{"compound": "CuSbS2", "space_group": "Cmc2_1", "method": "r2SCAN", "total magnetic moment per atom [μB per atom]": 0.0}
{"compound": "SrGa2P2", "space_group": "P6_3/mmc", "method": "r2SCAN+rVV10", "total magnetic moment per atom [μB per atom]": 0.0}
{"compound": "IrBiAs", "space_group": "P21/c", "method": "r2SCAN", "total magnetic moment per atom [μB per atom]": 0.0}
{"compound": "GaOCl", "space_group": "Pca2_1", "method": "r2SCAN+D4", "total magnetic moment per atom [μB per atom]": 0.0}
{"compound": "PdV2O6", "space_group": "P2/m", "method": "r2SCAN", "total magnetic moment per atom [μB per atom]": 0.0}
{"compound": "Rb2AgI3", "space_group": "P-62m", "method": "r2SCAN", "total magnetic moment per atom [μB per atom]": 0.0}
{"compound": "Cs2TlScF6", "space_group": "Fm-3m", "method": "r2SCAN+rVV10", "total magnetic moment per atom [μB per atom]": 0.0}
{"compound": "YAuO3", "space_group": "Pnma", "method": "r2SCAN", "total magnetic moment per atom [μB per atom]": 0.0}
{"compound": "Zr2Ta5In", "space_group": "P4/mmm", "method": "r2SCAN", "total magnetic moment per atom [μB per atom]": 0.0}
{"compound": "LiMnN", "space_group": "P4/nmm", "method": "r2SCAN", "total magnetic moment per atom [μB per atom]": 0.0}
{"compound": "Pd2SnTe3Se3", "space_group": "R3", "method": "r2SCAN+rVV10", "total magnetic moment per atom [μB per atom]": 0.0}
{"compound": "Hg2WO4", "space_group": "C2/c", "method": "r2SCAN", "total magnetic moment per atom [μB per atom]": 0.0}
{"compound": "BaCu2As2", "space_group": "I4/mmm", "method": "r2SCAN+rVV10", "total magnetic moment per atom [μB per atom]": 0.0}
{"compound": "NaZrCl4", "space_group": "P-1", "method": "HSE06+D3", "total magnetic moment per atom [μB per atom]": 0.0}
{"compound": "HfTiNCl2", "space_group": "P3m1", "method": "r2SCAN+rVV10", "remark": "the magnetic order is undecided", "total magnetic moment per atom [μB per atom]": 0.0}
{"compound": "SBr4", "space_group": "Pmmn", "method": "r2SCAN+rVV10", "total magnetic moment per atom [μB per atom]": 0.0}